Computed values

compound	symmetry	case	theory	remark	result
SiC	P63mc	O on C's site at the threading edge (a-type) dislocation, 4H polytype, Burgers vector 1/3⟨11-20⟩, line along [0001], glide plane (1-100), lowest core structure found, one defect per 10.1 Å of line	HSE06 on r2SCAN geometries	not checked against measurements	most stable charge state at the dislocation core with the Fermi level at mid-gap 0.00 e; stable q (bulk site, E<sub>F</sub> − E<sub>V</sub> = E<sub>g</sub>/2) 2 e; Fermi level above the bulk VBM at which the defect at the core changes between charge states +1 and 0 1.13 eV; charge transition level ε(+2/+1) in the bulk, relative to the VBM 2.12 eV; charge transition level ε(+1/0) in the bulk, relative to the VBM 2.31 eV
AlN (aluminum nitride)	#186	substitutional C on the Al site at a pure-screw threading dislocation (b = c), [0001] Burgers vector, [0001] line, energetically preferred core among those found, defect–defect distance along the line 10.0 Å	HSE06 on r2SCAN geometries	not checked against measurements	most stable charge state at the dislocation core with the Fermi level at mid-gap 1 e; stable q (bulk site, E<sub>F</sub> − E<sub>V</sub> = E<sub>g</sub>/2) 1 e; Fermi level above the bulk VBM at which the defect at the core changes between charge states +1 and -1 3.32 eV; charge transition level ε(+1/0) in the bulk, relative to the VBM 3.95 eV; charge transition level ε(0/-1) in the bulk, relative to the VBM 3.99 eV